compound & space group & functional & result \\
\hline
C16H20Cl2N4O4 & C2 & r2SCAN+rVV10 & mean Bader charge (C) 0.32 e; mean Bader charge (H) 0.33 e; mean Bader charge (O) -1.20 e; mean Bader charge (N) -1.36 e; mean Bader charge (Cl) -0.75 e \\
monoclinic SrNiIO₆ & C2, No. 5 & HSE06 hybrid DFT & calculated band gap 2.37 eV \\
tetragonal Co₄PdGa₅ & P4/mmm, No. 123 & r2SCAN meta-GGA & plasma frequency 4.46 eV; rms Fermi velocity 5.31 ×10⁵ m/s; resistivity times mean free path 13.9 ×10⁻¹⁶ Ω m²; lowest plasma frequency 2.38 eV; highest plasma frequency 5.19 eV; resistivity times mean free path along best axis 10.1 ×10⁻¹⁶ Ω m² \\
Ca3Ir4Ge4 & Immm & r2SCAN meta-GGA & mean Bader charge (Ca) 1.44 e; mean Bader charge (Ir) -1.09 e; mean Bader charge (Ge) 0.01 e \\
hexagonal Ba₃MgTiWO₉ & P6₃mc, No. 186 & HSE06 hybrid DFT & calculated band gap 4.34 eV \\
orthorhombic Mg₅Sb₄ & Cmce, No. 64 & r2SCAN meta-GGA & states at Fermi level with spin-orbit coupling 0.22 per eV per atom \\
triclinic C₁₄H₁₈O₁₂S₂Zn & P1̄, No. 2 & r2SCAN+rVV10 & energy above hull 162 meV/atom; cohesive energy 4.71 eV/atom; density 1.97 g/cm³ \\
monoclinic C₉H₇BrN₂O₄ & P2₁, No. 4 & r2SCAN+rVV10 & shear modulus 4.9 GPa; Young's modulus 13.1 GPa; Poisson ratio 0.33; density 1.96 g/cm³; hydrostatic bulk modulus 12.3 GPa; universal anisotropy index 2.1 \\
orthorhombic TiSbSe₃ & Pnma, No. 62 & HSE06 hybrid DFT & calculated least direct gap 0.92 eV \\
tetragonal TaNb₂Sb & P4₂/mmc, No. 131 & r2SCAN meta-GGA & calculated band gap 0.00 eV \\
trigonal Ta₃NbZn₈ & P3m1, No. 156 & r2SCAN meta-GGA & states at the Fermi level per eV per atom of its element (Ta 5d) 0.75; states at the Fermi level per eV per atom of its element (Nb 4d) 0.80; states at the Fermi level per eV per atom of its element (Zn 3d) 0.013 \\
trigonal KNaTaCl₆ & P3̄1c, No. 163 & r2SCAN+rVV10 & site moments (Ta) 0.56 μB \\